DFT results

crystal	space group	case	method	remark	result
MoGeSi	I4mm	(110) surface, 11.4 Å film	WC	-	E$_{vac}$ − E$_F$ 4.28 eV
KNi$_2$Se$_2$	I4/mmm, No. 139	rubidium replacing potassium, 1 in 5	PBEsol	doubtful	c 12.92 Å
Mg$_2$Ag	-	(001) surface slab, about 10 Å thick, with Cd for the outermost Mg	PBEsol	doubtful	DOS near E$_F$ (about ±0.2 eV) 0.365 states/eV per atom
MnFeTe2	P-4m2	-	rev-vdW-DF2	-	unit-cell parameter a 3.650 Å; c 6.470 Å; calculated density 7.051 g/cm3; mean distance to the closest neighbouring atom 2.573 Å; average layer-to-layer distance 6.470 Å